DFT results

* Zn2SnGeP4 (I-4), (101) surface: r²SCAN specific surface energy 0.85 J m⁻²